Simulation summary

| Compound | Space group | Theory | Result |
|---|---|---|---|
| In₄GaAs₃Sb₂ | R3m, rhombohedral | r²SCAN | volume 30.0 Å³/atom |
| Fe₃CoNi₂Zn₂N₂ | Fmmm, orthorhombic | PET-OMat-S (machine-learned potential) | formation energy -0.15 eV/atom |
| InAl₃P₃As | Pmm2, orthorhombic | DFT-LDA | formation energy -0.47 eV/atom |
| RhO₂ | R3̄m, rhombohedral | HSE06+D3(BJ) | volume 11.2 Å³/atom |